Calculated properties

crystal  symmetry  case  theory  remark  result
elementary step SiH₄* ⟶ SiH₃* + H* on an Ir(211) surface precovered with hexafluoroacetylacetonate at 1.6 nm⁻²  -  1.82 nm² cell, hfac: hexafluoroacetylacetonate  rev-vdW-DF2  the saddle is mainly another motion than the bond's breaking; a reactant or product has no intact minimum  d_TS(Si-H), breaking bond 1.54 Å; magnitude of the TS imaginary frequency with the slab atoms held fixed 34 cm-1; net Bader charge of the adsorbate at the transition state 0.07 e; ZPE correction to the forward barrier -0.01 eV
cubic zirconium(III) nitride (ZrN)  Fm-3m  added Rh atom, on a N site, having kicked out the N atom  r2SCAN  -  Bader charge on Rh -1.32 e; magnetic moment on the Rh atom 0 Bohr magnetons; trace of the relaxation volume tensor 24.6 Å3; minimum Rh-N distance 1.97 Å; minimum Rh-Zr distance 2.40 Å
F-adsorbed GaAs(110) (θ = 3.0 F/nm², initially adsorbate-free surface)  -  1.35 nm² supercell  r2SCAN+rVV10  a rebuilt layer, which a real surface needn't reach; this method missed its lab check on level shifts  vacuum potential energy step change from the unmodified surface, relative to the deep-slab potential 0.92 eV
amorphous Ga-Zn mixed oxide with a molar Ga-to-Zn ratio of 1:5  -  O atom (bonded to 4 Zn; 3.31 Å from the defect) at an O vacancy (charge +2; the missing O was bonded to 4 Zn; nearest metals Zn at 2.0 Å, Zn at 2.2 Å, Zn at 2.6 Å, Zn at 2.9 Å and Zn at 3.3 Å)  LAK on r2SCAN geometries  such values missed their lab check; a learned potential made the glass  electric quadrupole coupling constant C_Q of the O-17 nucleus 3.64 MHz
In-Ga-Zn oxide (amorphous, 4:1:1 metal atomic ratio)  -  O atom (bonded to 3 In at 2.03 to 2.14 Å), defect-free, melt-quenched sample 5  HSE06 on r2SCAN geometries  such values missed their lab check; a learned potential made the glass  electric quadrupole coupling constant C_Q of the O-17 nucleus 5.43 MHz
amorphous In-Ga-Zn oxide (In:Ga:Zn = 1:3:6)  -  21 Ga atoms, defect-free, quenched sample 8  r2SCAN  such values missed their lab check; a learned potential made the glass  ⁷¹Ga C_Q magnitude averaged over all sites 14.1 MHz; mean gallium-71 quadrupolar coupling magnitude C_Q for the 20 atoms with 4 oxygen nearest neighbours 13.8 MHz
nitrogen vacancy near the interface of (0001)-oriented GaN with HfO₂  -  1.5 Å into the GaN from interface 1, the Ga face, (0001), of GaN against HfO2, total charge +1, reaction: the N vacancy + H2 → 2 H on its cations  r2SCAN  one path at one site in one model; the start was held apart, and is no minimum; a doubtful saddle; may include a change elsewhere in the stack; no saddle lies above both ends; the climb out of an intermediate well exceeds this barrier; more than one step, with one saddle converged; not checked against measurements  activation energy of the forward reaction 0.00 eV
wurtzite AlN  P63mc  S on N's site next to Ti on Al's site, charge +1, spin 1/2, about Cs symmetry, nucleus: Ti with 4 N at 1.91 to 2.38 Å and 1 S at 2.36 Å, part of the defect and with the most spin  PBEsol on HSE06 geometries  -  site spin magnetisation (Voronoi-cell integration) 0.745 electrons
the reaction CNH2* → NH2* + C* on Si-terminated Mo5Si3(110)  -  -  harmonic transition-state theory on rev-vdW-DF2  this method missed its lab check on barriers  log10 of the forward rate coefficient in s⁻¹ at 200 °C -5.9; log10 of the forward rate coefficient in s⁻¹ at 300 °C -2.6; log10 of the forward rate coefficient in s⁻¹ at 400 °C -0.3; log10 of the backward rate constant in site⁻¹ s⁻¹ at 300 °C and unit coverages -1.9
cation-codoped polar orthorhombic Hf₀.₅Zr₀.₅O₂ containing La (9.38% of cation sites) and V (9.38% of cation sites)  -  fully relaxed Hf₁₃Zr₁₃La₃V₃O₆₄ supercell, one special quasi-random structure  r2SCAN+rVV10  the polar phase is strongly distorted  Z*(La), mean 4.34 e; Z*(Hf), mean 5.32 e; Z*(Zr), mean 5.40 e; Z*(V), mean 5.23 e; Z*(O), mean -2.63 e
tetragonal zirconium(IV) silicate (ZrSiO₄)  I4₁/amd  Y-for-Zr substitution complexed with a La-for-Zr substitution (YZr–LaZr), charge 0, spin 1, about C1 symmetry, nucleus: O with 1 Si at 1.65 Å and 2 Zr at 2.18 to 2.30 Å, 2.27 Å from the atom with the most spin  r2SCAN on HSE06 geometries  the defect's images may have set the spin's place  nuclear quadrupole coupling constant of ¹⁷O 3.45 MHz; site spin magnetisation (Voronoi-cell integration) 0.299 electrons
hexagonal zirconium boride (ZrB₂)  P6/mmm  one O atom captured by the Zr monovacancy, vacancy creation plus O insertion beside 2 B, H₂O dissociating to supply O and give off H₂, removed Zr at the pure element's chemical potential  r2SCAN+rVV10 on rescaled r2SCAN geometries  not checked against measurements  heat of solution without zero-point correction 7.35 eV; ΔE_sol (with r2SCAN ZPE correction) 7.15 eV